Formula	Symmetry	Case	Theory	Remark	Result
bond-cleaving attack of HF, accompanied by H₃PO₄, on the Si–N bond of the Si3N4 cluster model Si(NHSiH₃)₂F-NHSiH₃ in water	-	3 further explicit waters, etchant at 1 mol/L, its parts already together, associative path	ωB97M-V/SMD//B3LYP-D4	this method missed its lab check; another of the molecules may react from a side branch more easily; rough, as its top isn't a saddle; ωB97M-V's Si-N barriers are far below those from measured etch rates	Gibbs free energy barrier at 25 °C (largest rise from the reactants or any preceding minimum) 38.8 kJ/mol; log10 of the per-bond transition state theory rate in s⁻¹ at 25 °C with 1 M preformed etchant complex 6.0
AlN (aluminum nitride)	-	defect pair of Sc incorporated on the Al sublattice and B incorporated on the Al sublattice (ScAl–BAl), charge -1, spin 1/2, about C1 symmetry, nucleus: Al with 4 N at 1.90 to 1.94 Å, 2.84 Å from the atom with the most spin	HSE06	the isotropic part lacks core polarization	smallest-magnitude principal value of the ²⁷Al hyperfine tensor 15.5 MHz; principal ²⁷Al hyperfine coupling of second-largest magnitude 16.1 MHz; largest-magnitude principal value of the ²⁷Al hyperfine tensor 39.5 MHz
P_Si near the SiO₂/Si(001) interface	-	2.7 Å into the Si from interface 1	HSE06	one site in one model; shallow levels aren't counted; includes a wider rearrangement of the stack	stable defect charge at EF − EV = 0, with EV that of Si 1 e; equilibrium defect charge for the Fermi level at EC of Si 0.00 e
ZnF₂(110) plus one ZnF₂ unit	-	reaction Zn* + F* + HCOOH(g) → Zn(HCOO)* + HF(g) at the added Zn atom (originally bonded to 5 F), 1.65 nm² cell	HSE06-D3(BJ)//r2SCAN+rVV10	not checked against measurements	ΔE of ligand uptake -0.63 eV
Ge(110), with one H on each top Ge atom	-	etch step (*Ge)(*GeH)2Ge• + SF4(g) → (*Ge)(*GeH)2GeF + SF3(g) (the dangling bond taking F from SF4), 1.36 nm² cell	rev-vdW-DF2//r2SCAN+rVV10	not checked against measurements; a structure isn't fully relaxed	E_rxn (non-interacting products minus non-interacting reactants) -0.79 eV; desorption energy E_des of the volatile product 0.23 eV
2H-molybdenum disulphide	-	interstitial H atom (Hᵢ), net spin 0 μB at charge +1 and 1 μB at charge 0	r2SCAN	one vibration describes it poorly; from an extrapolated curve; such values missed their lab check	S (q = 0, from the q = +1 geometry) 7.2
monoclinic hafnia	No. 14	defect pair of an interstitial N atom and Ti incorporated on the Hf sublattice (Nᵢ–Ti_Hf), charge +1, atom: O with 1 N at 1.44 Å, 2 Hf at 2.15 to 2.39 Å and 1 Ti at 2.17 Å, 1.4 Å from the defect	r2SCAN ΔSCF	such values missed their lab check	ΔEB(O 1s) relative to the same site in the perfect lattice 2.35 eV; ΔEB(O 1s) relative to the perfect-crystal O site average 2.11 eV; O 1s initial-state CLS vs. the equivalent site in defect-free bulk 2.48 eV; final-state contribution to the O 1s core-level shift relative to the same site in the perfect crystal -0.13 eV
W	Im-3m	Ga on W's site next to a vacancy of W, in the lowest form on its migration path	r2SCAN	the same calculation in PBEsol missed its lab check	lowest eigenvalue of the elastic dipole tensor (positive for lattice expansion) -16.1 eV; intermediate eigenvalue of the elastic dipole tensor (positive for lattice expansion) -11.9 eV; largest principal value of the elastic dipole tensor (positive for lattice expansion) -11.9 eV
amorphous Si₄₀O₄₀N₁₈C₁₀H₁₄ cell representing SiOCN with 11 at.% H	-	reaction Si-N + CH3OH → Si-OCH3 + H-N of one molecule with one Si-N bond, lowest found in a search over such bonds	rev-vdW-DF2 on r2SCAN+rVV10 geometries	barely checked against measurements; the glass is a bond-switching model; probably about 0.2 eV too low, to judge by coupled cluster on molecules; the attacked bond doesn't fully break	transition-state energy relative to the gas-phase molecule and pristine glass 0.05 eV
gaseous W(CO)4(thf)	-	name: tetracarbonyl(tetrahydrofuran)tungsten	binary-encounter-Bethe (BEB) theory on G0W0 levels//ωB97X-D3(BJ)	not checked against measurements	total EI cross section (8 eV) 0.506 Å²; total EI cross section (10 eV) 1.90 Å²; total EI cross section (12 eV) 3.11 Å²; total EI cross section (15 eV) 5.35 Å²; total EI cross section (20 eV) 11.5 Å²; total EI cross section (30 eV) 20.9 Å²
4H-silicon carbide	No. 186	defect pair of a missing Si atom and As incorporated on the Si sublattice (VSi–AsSi), on the quasi-cubic site of Si and the quasi-cubic site of Si, net spin 2 μB at charge -1 and 1 μB at charge -2	HISS	the spin is unsure; such values missed their lab check	emission bandwidth at 0 K for electron capture by a center of charge -1 0.44 eV; emission linewidth at 0 K for hole capture by the -2 charge state 0.43 eV
NbAl₃ (niobium trialuminide)	No. 139	D022 structure, in tension along [001], other stresses relaxed	r2SCAN	-	energy relative to the unstrained structure at 15% tensile strain 240.3 meV atom⁻¹
wurtzite GaN with Be on 4.17% of the cation sites and Hf on 4.17% of the cation sites	-	stress-free, one quasi-random Ga44Be2Hf2N48 cell, single domain	r2SCAN	not checked against measurements	second-order elastic constant C11 348 GPa; second-order elastic constant C12 131 GPa; second-order elastic constant C13 100 GPa; second-order elastic constant C33 376 GPa; second-order elastic constant C44 94 GPa
bare Pt(111) surface	-	ordered monolayer of the phosphonic acid C11H25O3P (R-PO(OH)2 → RPO3H* + ½ H2, R = undecyl), 4.28 molecules per nm², 2 per cell	r2SCAN+rVV10 on rev-vdW-DF2 geometries	not checked against measurements	reaction energy per molecule relative to the uncoated surface and gas-phase molecules (negative = favorable) -1.84 eV; Φ_bare 5.84 eV
V_O with added S near the a-SiO₂/a-InGaZnO₄ interface (model 2)	-	1.3 Å into the amorphous InGaZnO4 from interface 2	HSE06	one site in one model; a lower structure may be missing; the passivant doesn't stay bonded at the defect; an unsure charge correction; its depth differs with its charge; not checked against measurements	energy gain on capture of a free S atom (positive if bound), Fermi level at the a-InGaZnO₄ valence band maximum 9.97 eV; E_bind of S (isolated-atom reference, positive = stable against loss of the atom), EF at mid-gap of amorphous InGaZnO₄ 4.73 eV
CHOH adsorbed on Ru(0001) precovered with 1.9 chd per nm²	-	1.59 nm² cell, chd: 1,3-cyclohexadiene	RPBE//rev-vdW-DF2	the same calculation in rev-vdW-DF2 missed its lab check on clean surfaces; an adsorbed state may be short-lived	E_form (ref. CH₄(g), H₂O(g), H₂(g)) 2.14 eV
rutile germania	No. 136	Tc incorporated on the Ge sublattice (TcGe), charge +2, spin 1/2, about D2h symmetry, nucleus: O with 1 Tc at 1.88 Å and 2 Ge at 1.92 to 1.99 Å, 1.88 Å from the atom with the most spin, mean of 4 alike	HSE06	-	principal component of A(¹⁷O) with the smallest absolute value 4.13 MHz; intermediate-magnitude principal value of the ¹⁷O hyperfine tensor -10.7 MHz; largest-magnitude principal value of the ¹⁷O hyperfine tensor 13.3 MHz; core contribution to the ¹⁷O Fermi contact term -0.36 MHz
bare monoclinic-phase ZrO₂ (1̄11) substrate	-	surface Zr atom (bonded to 5 O, and to O of the adsorbate; 1.0 Å below the adsorbate-free surface's top heavy atom) beside intact adsorbed acetone, coverage 0.75 per nm²	r2SCAN+rVV10	a bond of the surface opens	shortest Zr–O bond length 2.07 angstrom; length of the longest zirconium–oxygen bond 2.26 angstrom; surface–adsorbate Zr–O bond length 1.98 angstrom
gaseous SeO2Br2	-	name: dibromodioxoselenium	binary-encounter-Bethe (BEB) theory on G0W0 levels//ωB97X-D3(BJ)	not checked against measurements	electron energy E_max at peak ionization cross section 76 eV
GaN(0001) with F at three quarters of a monolayer relative to top Ga, after HF adsorption of 1.9 per nm²	-	1.05 nm² cell	HSE06//r2SCAN+rVV10	a rebuilt layer, which a real surface needn't reach; the polar slab has an unscreened field	surface-modification-induced change in vacuum level relative to the electrostatic potential at the slab center -0.74 eV
BCl₃ on clean β-Si₃N₄(101̄0)	-	coverage 0.76 per nm², reacted: split into BCl2 (on N) and Cl (on Si), 1 B-Cl bond opened	r2SCAN+rVV10	not checked against measurements; other products may be lower	E_ads for reactive adsorption from the gas phase (negative if exothermic) -4.50 eV
wet-etch step in which aqueous H₃O⁺ breaks the Si-Cl bond of Si(SiH₃)₃-Cl (a model cluster for silicon previously etched with a halogen) by acid hydrolysis	-	6 further explicit waters, etchant at 1 mol/L, direct path with no adduct	ωB97M-V/SMD//B3LYP-D4	this method missed its lab check; probably too high, as the hydronium must stay beside the bond	gas-phase electronic contribution to the activation free energy at 25 °C 151.8 kJ/mol; solvation part of ΔG_act (continuum model, T = 25 °C) -160.8 kJ/mol; zero-point energy contribution to the Gibbs free energy of activation at 25 °C 1.5 kJ/mol; finite-temperature enthalpy correction to the Gibbs free energy barrier (without ZPVE) at 25 °C -1.1 kJ/mol; entropic component of the activation free energy (−TΔS, 25 °C) 56.0 kJ/mol
bixbyite indium(III) oxide	-	defect pair of an interstitial H atom and Mo incorporated on the In sublattice (Hᵢ–Mo_In), on the In site with 6 O neighbours at a mean 2.19 Å, net spin 1 μB at charge +3 and 2 μB at charge +2	r2SCAN	the pair isn't bound at some charges	mass-weighted lattice relaxation ΔQ between the +3 and +2 charge states 1.85 amu^½ Å; largest single-atom relaxation between charge states +3 and +2 0.18 angstrom
ordered Mg₀.₇₅Cd₀.₂₅Te	No. 215	interstitial O atom (Oᵢ), an ordered alloy	r2SCAN+rVV10 with HSE06 band edges	a lower state may be missing	most positive thermodynamically stable charge state 1 e; lowest stable charge state -2 e